* baddeleyite (ZrO2), Fe_Zr defect, -1 charge state with 5 unpaired e⁻: PBEsol Fe–O distance (4th nearest O atom) 2.16 Å, Fe–O stretching force constant for the 4th nearest O atom -0.7 eV/Å², Fe–O distance (5th nearest O atom) 2.22 Å, Fe–O stretching force constant for the 5th nearest O atom -0.9 eV/Å², Fe–O distance (6th nearest O atom) 2.34 Å, Fe–O stretching force constant for the 6th nearest O atom -2.3 eV/Å²